First-principles data

With r2SCAN+rVV10, we obtain for monoclinic HfTaMoSe6 (C2) a maximum local magnetic moment of 0.31 μB and a spontaneous magnetization of 0.00 T.

Calculations on orthorhombic Mo2S5 (Cmcm) with r2SCAN+rVV10 yield an E_f of -0.69 eV per atom.

With r²SCAN, we obtain for YCrS3 (R3c) a magnetic moment per atom of 0.60 μB/atom.

With PBEsol+DMFT at 600 K with a fixed double counting, we obtain for hexagonal Ni2Be3B (P63/mmc) (double counting: fixed, kelvin: 600) a DMFT magnetic-ion character of the band-edge states (lesser of the two edge values, 0 if there is no gap or a broad band defines it) of 0.00 %.

Calculations on EuHfSb (I4/mmm) with the learned potential PET-OMATPES, at its own relaxed structure and not DFT's yield a mean atomic volume of the MLFF-optimized structure of 27.27 Å³/atom, a formation energy ΔE_f with structures relaxed and evaluated by a machine-learned interatomic potential of -0.786 eV per atom and a machine-learned force field energy above the hull of competing phases at MLFF-optimised geometries of 134 meV atom⁻¹.

Calculations on MgB2O4 (C222) with r²SCAN yield a ρ of 3.39 g/cc, an E_hull (compound itself excluded from the hull) of 248 meV atom⁻¹ and a crystal binding energy relative to isolated atoms of 6.15 eV per atom.

Calculations on Fe2CrRuO6 (R3) with r2SCAN+U yield a mean atomic volume of 10.2 Å³/atom.

Calculations on orthorhombic InGa3N4 (Pmn21) with r²SCAN yield an elastic shear modulus of 95 GPa and a Young's modulus of elasticity of 242 GPa.

With r2SCAN+rVV10, we obtain for orthorhombic PtAlNbO6 (Pbcn) a calculated electronic band gap of 1.54 eV.

With r2SCAN+U, we obtain for AgV2O5 (C2/m) an E_f of -2.02 eV per atom.

With r2SCAN+rVV10, we obtain for triclinic Bi2RuO7 (P-1) a ρ of 7.80 g/cc, an E_hull (compound itself excluded from the hull) of 24 meV atom⁻¹ and a crystal binding energy relative to isolated atoms of 4.26 eV per atom.

With r²SCAN, we obtain for orthorhombic TaMnAl(111) (Cmcm) a work function φ of 4.17 eV.